Calculated properties

## CoFeRhSi (space group F-43m, cubic), -2% [001] uniaxial strain
r²SCAN+rVV10 results
volume per atom: 12.0 Å3/atom